| crystal | symmetry | theory | result |
|---|---|---|---|
| LiSiBO₄ | I4̄, No. 82 | the RPA on formation and cohesion (on r2SCAN's orbitals) | cohesive energy by the RPA 5.86 eV per atom; formation energy by the RPA -2.819 eV per atom |
| Sr₅Si₂Bi | I4/mcm, No. 140 | the RPA on formation and cohesion (on r2SCAN's orbitals) | cohesive energy by the RPA 3.05 eV per atom; formation energy by the RPA -0.66 eV per atom |
| Mg2Pt3Sn2 | P-4m2 | the RPA on formation and cohesion (on r2SCAN's orbitals) | cohesive energy by the RPA 4.39 eV per atom |
| Bi₄SnTe₇ | P3̄m1, No. 164 | the RPA on formation and cohesion (on r2SCAN's orbitals) | cohesive energy by the RPA 2.66 eV per atom |
| CaNi₂SiP | P4/nmm, No. 129 | the RPA on formation and cohesion (on r2SCAN's orbitals) | cohesive energy by the RPA 4.29 eV per atom; formation energy by the RPA -0.71 eV per atom |
| CaAsP₂ | P1̄, No. 2 | the RPA on formation and cohesion (on r2SCAN's orbitals) | cohesive energy by the RPA 3.43 eV per atom |
| SrCaO₂ | P4/mmm, No. 123 | the RPA on formation and cohesion (on r2SCAN's orbitals) | cohesive energy by the RPA 5.09 eV per atom; formation energy by the RPA -3.09 eV per atom |
| Tc₃Pt | P6₃/mmc, No. 194 | the RPA on formation and cohesion (on r2SCAN's orbitals) | cohesive energy by the RPA 6.93 eV per atom; formation energy by the RPA -0.334 eV per atom |